Simulation summary

Co3AlSi5 [C2/c] by r2SCAN meta-GGA → unscreened free-carrier plasma energy ħω_p 5.08 eV, lowest principal unscreened plasma frequency 4.83 eV, quasi-static Q_LSPR (−ε1/ε2) at 633 nm 0.47, solar absorptance of an opaque sample 39 %, VLT (10 nm film) 53 %, ⟨ε2^inter⟩ (800–2500 nm) 22
Cu4Te5O12Cl4 [P4/n] by r2SCAN meta-GGA → shortest Te–O bond length 1.88 Å, shortest Cu–O bond length 1.92 Å, shortest Cu–Cl bond length 2.24 Å
Ag6Se2F [C2/m] by r2SCAN meta-GGA → ε1 at 633 nm 8.3, imaginary part of the dielectric constant at a wavelength of 633 nm 10
Na3LiNiSeO6 [C2] by r2SCAN+U → calculated Eg 2.30 eV
TlAmTe2 [R-3m] by r2SCAN+rVV10 → number of electrons in occupied 6s states per Tl atom 1.9, EF-referenced center of mass of the occupied Tl 6s partial DOS -4.64 eV, number of electrons in occupied 6p states per Tl atom 1.1, number of electrons in occupied 6d states per Am atom 2.0, number of electrons in occupied 5f states per Am atom 6.6, EF-referenced center of mass of the occupied Am 5f partial DOS -0.64 eV
ordered Mg0.125Zn0.875 [Fm-3m] by r2SCAN meta-GGA → plasma energy 9.65 eV, rms band velocity at the Fermi level 13.5 ×10⁵ m/s, interconnect figure of merit ρλ 7.59 ×10⁻¹⁶ Ω m²
Na4Ce2Cl9 [P-3c1] by r2SCAN+U → volume magnetization μ0M 0.084 T
Cu13Ge3WS16 [P-43n] by r2SCAN meta-GGA → EF-referenced center of mass of the occupied W 5d partial DOS -4.63 eV, number of electrons in occupied 3p states per S atom 4.7, EF-referenced center of mass of the occupied S 3p partial DOS -4.27 eV
Rb2PrErTe4 [P2/m] by r2SCAN+rVV10 → ΔHf -1.64 eV atom⁻¹
CsBeScSe3 [Cmcm] by r2SCAN+rVV10 → Bader partial charge averaged over Cs sites 0.81 e, Bader partial charge averaged over Be sites 1.63 e, Bader partial charge averaged over Sc sites 1.81 e, Bader partial charge averaged over Se sites -1.42 e
V2Ru5Ir [Amm2] by r2SCAN meta-GGA → density of states at the Fermi level with spin-orbit coupling 1.07 per eV per atom, cohesion energy calculated with SO coupling 5.98 eV atom⁻¹
Bi3NiMn2O9 [C2/c] by r2SCAN+U → ⟨V_Bader⟩(Bi) 16.8 Å^3, ⟨V_Bader⟩(Ni) 8.2 Å^3, ⟨V_Bader⟩(Mn) 7.1 Å^3, ⟨V_Bader⟩(O) 11.5 Å^3
Ca7TiN6 [Ibam] by r2SCAN meta-GGA → single-crystal elastic constant C11 198 GPa, single-crystal elastic constant C12 47.6 GPa, single-crystal elastic constant C13 53.7 GPa, single-crystal elastic constant C22 175 GPa, single-crystal elastic constant C23 65.2 GPa, single-crystal elastic constant C33 126 GPa
Sc4Cu3Ag [P4/mmm] by r2SCAN meta-GGA → Bader partial charge averaged over Sc sites 1.50 e, Bader partial charge averaged over Cu sites -1.53 e, Bader partial charge averaged over Ag sites -1.42 e
Ba2PdNbO6 [Fm-3m] by r2SCAN meta-GGA → electric field gradient Vzz at Ba -0.01 ×10²¹ V/m², electric field gradient Vzz at O 8.62 ×10²¹ V/m², EFG asymmetry (O) 0.00, O quadrupolar coupling magnitude 5.33 MHz, highest nuclear quadrupole resonance frequency of oxygen 1.60 MHz
La2Zr3Zn2 [R3m] by r2SCAN meta-GGA → unscreened free-carrier plasma energy ħω_p 1.90 eV, lowest principal unscreened plasma frequency 1.21 eV, lowest-energy plasmon 12.93 eV, quasi-static Q_LSPR (−ε1/ε2) at 633 nm 0.11, solar absorptance of an opaque sample 37 %, VLT (10 nm film) 18 %
Ba5Pt2Zn5 [C2/m] by r2SCAN meta-GGA → single-crystal elastic constant C46 1.3 GPa
C8H14Br2N2O2 [P21/c] by r2SCAN with spin–orbit coupling → VB spin splitting 0.00 meV, valence-band spin-splitting constant 0.00 eV Å, spin-orbit-induced spin splitting in the conduction band 0.00 meV, SOC-induced spin-splitting parameter α (conduction band) 0.00 eV Å
AgIn5Te8 [P-42m] by r2SCAN+rVV10 → bulk elastic modulus 29 GPa
RbCrTe2 [R3m] by r2SCAN+rVV10 → volume magnetization μ0M 0.29 T
Ba2CaCr2F14 [P2/c] by r2SCAN+U shifted to the HSE06 gap → n(0) 1.57, high-frequency dielectric constant 2.47, RI at 589 nm 1.60, optical birefringence (λ → ∞) 0.056, birefringence at 589 nm 0.066, νd 25
PuBr4 [C2/m] by r2SCAN+rVV10 → shortest Pu–Br bond length 2.64 Å
Ca3N2 [Pbcn] by HSE06 hybrid DFT → calculated direct band gap 2.31 eV, calculated electronic band gap Eg with SOC included 2.26 eV; vs expt.: Ca3N2 (α, anti-bixbyite, Ia-3): band gap = 1.55 eV
Ba2AuZn4Ge3 [P-4m2] by r2SCAN meta-GGA → number of electrons in occupied 4s states per Ge atom 1.7, EF-referenced center of mass of the occupied Ge 4s partial DOS -8.43 eV, number of electrons in occupied 4p states per Ge atom 4.0, EF-referenced center of mass of the occupied Ge 4p partial DOS -2.52 eV
MgF2 [Imma] by r2SCAN with spin–orbit coupling → SOC-corrected r2SCAN band gap 7.33 eV; vs expt.: MgF2 (P42/mnm): band gap = 12.2 eV
Y2NiGe6 [Amm2] by r2SCAN meta-GGA → number of electrons in occupied 4d states per Y atom 2.2, EF-referenced center of mass of the occupied Y 4d partial DOS -2.80 eV, number of electrons in occupied 3d states per Ni atom 8.9, EF-referenced center of mass of the occupied Ni 3d partial DOS -2.49 eV, number of electrons in occupied 4s states per Ge atom 1.4, EF-referenced center of mass of the occupied Ge 4s partial DOS -8.73 eV
Tl2BiP2S7 [C2/c] by r2SCAN with spin–orbit coupling → VB spin splitting 0.00 meV, valence-band spin-splitting constant 0.00 eV Å, spin-orbit-induced spin splitting in the conduction band 0.00 meV, SOC-induced spin-splitting parameter α (conduction band) 0.00 eV Å
NbTe3 [P21/m] by r2SCAN+rVV10 → volume per atom 27.6 Å^3/atom
ScNbSb [Pnma] by r2SCAN meta-GGA → plasma energy 2.79 eV, rms band velocity at the Fermi level 3.73 ×10⁵ m/s, interconnect figure of merit ρλ 24.1 ×10⁻¹⁶ Ω m², smallest intraband plasma frequency 2.18 eV, largest principal plasma frequency 3.33 eV, electrical resistivity times electron mean free path (ρ·λ) for transport along the best axis 16.2 ×10⁻¹⁶ Ω m²
Ge(IO3)4 [P-1] by r2SCAN+rVV10 → Bader partial charge averaged over Ge sites 2.60 e, Bader partial charge averaged over I sites 2.74 e, Bader partial charge averaged over O sites -1.13 e
Mg2Pd3Ga2 [C2/m] by r2SCAN meta-GGA → volume-specific absorption cross-section σ_abs/V of a small sphere in H₂O (400–700 nm) 21 μm²/μm³, volume-specific absorption cross-section σ_abs/V of a small sphere in H₂O (700–1350 nm) 5.4 μm²/μm³
Sc8SiSe4S3 [R-3m] by r2SCAN meta-GGA → number of electrons in occupied 3p states per S atom 4.8, EF-referenced center of mass of the occupied S 3p partial DOS -5.67 eV